Computed values

Q: What does r2SCAN meta-GGA give for Ni₄Rh₃ in No. 12?
A: The net spin moment is 0.9 μ_B/atom.

Task: estimate the r2SCAN meta-GGA result for LiFe₆Ge₄ in No. 166.
Answer: unscreened plasma energy of the conduction electrons 1.97 eV, lowest bare plasma energy over all polarisations 1.08 eV, energy of the lowest plasmon mode 18.69 eV, αs (opaque sample) 45 %, visible light transmission (VLT) through a 10 nm film 21 % and bandwidth of hyperbolic dispersion 0.00 eV